First-principles data

When ordered Cd0.5Zn0.5Te0.25Se0.75 [C2, #5] is calculated with r²SCAN+rVV10, the density is 5.62 g/cm^3, the signed distance to the hull of all other phases (positive above) is 25 meV/atom and the cohesive energy per atom is 2.78 eV/atom.

We ran r²SCAN on the hexagonal BaAl2O4 (10-10) surface [P63, #173] and found that its r2SCAN E_ads(CH4, molecular) is -0.28 eV.

We ran r²SCAN+rVV10 on the (211) surface of PdGe2 [Pa-3] and found that its γ_surf is 0.64 J/m^2.

We ran r²SCAN on La2YSi2 [P4/mbm] (remark: the magnetic order is undecided) and found that its largest atomic magnetic moment is 0.11 μ_B, its net magnetization is 0.05 T, its absolute DOS spin polarization at EF is 9 % and its FM stabilisation energy against the most favourable competing order is 3 meV per magnetic atom.

We ran r²SCAN on La2O2(CN2) [Cmce, #64] and found that its enthalpy of formation is -2.33 eV/atom.

When Sc2Te3 [C2/m, #12] is calculated with r²SCAN+rVV10, the magnetic moment per atom is 0.00 μB per atom.

We ran r²SCAN on MgZrTa2N4 [P-3m1, #164] and found that its enthalpy of formation is -1.47 eV/atom.

When RuO2 [I4/m] is calculated with r²SCAN, the density is 5.60 g/cm^3, the signed distance to the hull of all other phases (positive above) is 138 meV/atom, the cohesive energy per atom is 5.05 eV/atom and the DOS at the Fermi level is 0.45 per eV per atom. Measurements on RuO2 (P42/mnm) find a cohesive energy of 5.02 eV per atom (heats of formation). Measurements on RuO2 (tetragonal, P42/mnm) find a density of 6.97 g/cm³ (298 K).

When Y2NiSi3 [C2221] is calculated with r²SCAN, the average volume per atom is 18.4 Å3/atom.

We ran r²SCAN on the LiZn6Mo16TcO56 (010) surface [P1, #1] and found that its γ_surf is 0.20 J/m^2.

We ran HSE on LiMgOF [P4/mmm, #123] and found that its calculated bandgap energy is 7.26 eV.

When Rb8PbBr7 [P-43m] is calculated with HSE, the calculated Eg^dir is 2.05 eV and the calculated Eg (with SOC) is 1.78 eV.

When the (011) surface of (C16H17ONSe)(C16H17O2N) [P1] is calculated with r²SCAN+D4, the γ_surf is 0.09 J/m^2.

When Cs3PbCl7 [P4/mbm, #127] is calculated with r²SCAN+rVV10, the A({001})/A_total from the Wulff construction is 0.0 %.

When the ordered MnNi2In0.5Ga0.5 (100) surface [P4/mmm, #123] is calculated with r²SCAN, the γ_surf is 1.75 J/m^2.

We ran r²SCAN on Cu6PtO8 [P-1, #2] and found that its enthalpy of formation is -0.69 eV/atom.